SnPb5S4Se2 in Cmmm, orthorhombic / r2SCAN+rVV10 / atomic volume 26.8 Å³ per atom
TiIrSi2 in Pmc21, neutral Ir vacancy, 32-atom cell, from the pure elements / LDA (remark: doubtful: it includes the strain energy of another functional's geometry) / energy of formation 1.87 eV